First-principles data

Calculations on Ti3Ag4 (I4/mmm) with PBEsol yield a net magnetization of 0.07 μ_B/atom.
Calculations on a neutral Ca vacancy (next to 10 Ca and 2 Y) in Ca8Y (I4/mmm) (27-atom cell, Ca-rich) with SevenNet-l3i5 (machine-learned potential) yield a formation energy E_f of 0.78 eV.
Calculations on a neutral P vacancy (site 1 of 3) in In6P5As (Pmm2) (24-atom cell) with LAK (remark: doubtful: the moment doesn't fit the electron count, so bands are partly filled on this k-mesh) yield a net magnetic moment of the simulation cell (spin only) of 0.889 μ_B and a largest local magnetic moment (spin contribution) of 0.139 μ_B.
Calculations on the (110) surface of Zr3TiMo2N6 (C2/m) (8.9 Å slab) with r2SCAN yield a mean NN distance of 2.070 angstrom, a slab thickness d between the centres of the outermost atoms of 8.345 angstrom and a shortest interatomic distance of 1.938 angstrom.